Computed values

Q: What does PET-OMat-S (machine-learned potential) give for Ir₂BiSbP₂ (P2₁)?
A: The aggregate shear-wave velocity VS is 2.707 km s⁻¹ and the Debye temperature from elastic constants is 332.0 K.

Q: What does PET-OMAD-S (machine-learned potential) give for Si2SO3 (C2)?
A: The aggregate shear-wave velocity VS is 3.517 km s⁻¹ and the Debye temperature from elastic constants is 448.8 K.

Task: estimate the DFT-PBEsol result for TaNbAsP (Cm).
Answer: aggregate shear-wave velocity VS 3.321 km s⁻¹ and Debye temperature from elastic constants 433.9 K

Task: estimate the DFT-PBEsol result for K₃Al₂GaSb₃H₃ (Cm).
Answer: aggregate shear-wave velocity VS 2.205 km s⁻¹ and Debye temperature from elastic constants 248.2 K

Task: estimate the PET-OMat-S (machine-learned potential) result for TaNbGaB (Cm).
Answer: aggregate shear-wave velocity VS 3.097 km s⁻¹ and Debye temperature from elastic constants 412.6 K

Task: estimate the HSEsol result for Mg₂Sb₂O₇ (C2/m).
Answer: aggregate shear-wave velocity VS 2.971 km s⁻¹ and Debye temperature from elastic constants 417.1 K

Task: estimate the DFT-PBEsol result for Bi₄AsPSe₃S (Cm).
Answer: aggregate shear-wave velocity VS 1.678 km s⁻¹ and Debye temperature from elastic constants 187.8 K

Q: What does DFT-r2SCAN give for MgCd₃Se₄ (P4̄3m)?
A: The aggregate shear-wave velocity VS is 1.780 km s⁻¹ and the Debye temperature from elastic constants is 196.1 K.

Task: estimate the DFT-PBEsol result for Ba₃In₂As₄ (C2/c).
Answer: aggregate shear-wave velocity VS 1.891 km s⁻¹ and Debye temperature from elastic constants 199.0 K

Q: What does DFT-PBEsol give for Zn3SeTe2 (Pmm2)?
A: The aggregate shear-wave velocity VS is 2.121 km s⁻¹ and the Debye temperature from elastic constants is 238.1 K.

Task: estimate the DFT-PBEsol result for SrGeO2 (Pmmn).
Answer: aggregate shear-wave velocity VS 1.829 km s⁻¹ and Debye temperature from elastic constants 229.5 K

Q: What does DFT-PBEsol give for Ca2BiNbO6 (C2/m)?
A: The aggregate shear-wave velocity VS is 3.087 km s⁻¹ and the Debye temperature from elastic constants is 429.8 K.

Q: What does DFT-HSE06 give for GaGeP (P3m1)?
A: The aggregate shear-wave velocity VS is 3.533 km s⁻¹ and the Debye temperature from elastic constants is 419.8 K.

Task: estimate the DFT-PBEsol result for Ru10SiGe (C2/m).
Answer: aggregate shear-wave velocity VS 2.762 km s⁻¹ and Debye temperature from elastic constants 389.6 K

Task: estimate the DFT (LDA) result for BaSrScSbO₆ (F4̄3m).
Answer: aggregate shear-wave velocity VS 4.104 km s⁻¹ and Debye temperature from elastic constants 575.1 K

Task: estimate the DFT-HSE06 result for Ba₂La₂O₂SeS₂ (C2/m).
Answer: aggregate shear-wave velocity VS 2.012 km s⁻¹ and Debye temperature from elastic constants 221.6 K